Relaxed structures from a DFT study of gaseous MgCp(OtBu); name: (tert-butoxo)(cyclopentadienyl)magnesium

They can include metastable forms and fragments. An ion may have rearranged or come apart. Learned potentials proposed many of the starting structures.

The neutral form of MgCp(OtBu) (9 C, 14 H, 1 Mg and 1 O atoms, singlet), relaxed in ωB97X-D3(BJ):
25
pbc="F F F"
Mg -0.855 0.805 0.298
C -2.782 1.35 1.433
C -1.757 2.241 1.855
C -1.353 3.012 0.73
C -2.129 2.597 -0.389
C -3.012 1.569 0.046
H -3.316 0.64 2.067
H -1.366 2.335 2.87
H -0.599 3.8 0.729
H -2.074 3.011 -1.397
H -3.753 1.058 -0.57
C 2.665 -0.961 0.264
C 1.354 -1.332 -0.445
C 0.908 -2.737 -0.014
C 1.557 -1.294 -1.967
O 0.366 -0.412 -0.092
H 2.518 -0.971 1.356
H 3.477 -1.664 0.016
H 2.979 0.053 -0.032
H 0.746 -2.763 1.076
H 1.659 -3.501 -0.272
H -0.04 -3 -0.509
H 2.33 -2.009 -2.294
H 0.613 -1.545 -2.479
H 1.862 -0.283 -2.281

The cation of MgCp(OtBu) (9 C, 14 H, 1 Mg and 1 O atoms, charge +1, doublet), relaxed in ωB97X-D3(BJ):
25
pbc="F F F"
Mg -0.681 0.684 -0.852
C -2.645 1.724 -1.133
C -1.668 2.364 -1.954
C -0.668 2.916 -1.099
C -1.028 2.617 0.25
C -2.249 1.881 0.229
H -3.565 1.251 -1.483
H -1.71 2.465 -3.04
H 0.188 3.513 -1.418
H -0.494 2.948 1.142
H -2.812 1.547 1.101
C 0.155 -1.431 1.57
C 0.992 -1.584 0.3
C 2.367 -0.766 0.464
C 1.325 -3.028 -0.076
O 0.457 -0.908 -0.761
H 0.666 -1.889 2.428
H -0.025 -0.37 1.811
H -0.813 -1.942 1.441
H 2.169 0.282 0.727
H 2.964 -0.838 -0.452
H 2.875 -1.273 1.298
H 1.879 -3.51 0.742
H 1.929 -3.066 -0.993
H 0.392 -3.587 -0.242

The anion of MgCp(OtBu) (9 C, 14 H, 1 Mg and 1 O atoms, charge -1, doublet), relaxed in ωB97X-D3(BJ):
25
pbc="F F F"
Mg 0.953 0.851 1.296
C -1.19 1.621 2.311
C -0.276 2.689 2.507
C 0.087 3.194 1.235
C -0.611 2.446 0.248
C -1.404 1.479 0.915
H -1.65 1.017 3.095
H 0.118 3.027 3.467
H 0.792 4.006 1.045
H -0.538 2.581 -0.833
H -2.046 0.737 0.437
C 1.67 -2.364 -1.372
C 0.576 -1.424 -0.826
C -0.549 -2.277 -0.202
C -0.005 -0.603 -1.997
O 1.129 -0.592 0.127
H 2.101 -2.947 -0.542
H 1.282 -3.062 -2.136
H 2.481 -1.765 -1.818
H -0.14 -2.866 0.635
H -1.007 -2.968 -0.932
H -1.336 -1.619 0.201
H -0.418 -1.248 -2.795
H -0.806 0.06 -1.634
H 0.787 0.029 -2.43
